Crystal	Symmetry	System	Theory	Remark	Surface energy [J/m²]
Nb2SC MAX phase	P63/mmc	(11-20) surface, 6.5 Å film	PBE	doubtful: it includes the strain energy of another functional's geometry	1.94
AgLaO2(11-20) surface	R-3m	7.6 Å film	PBEsol	-	0.72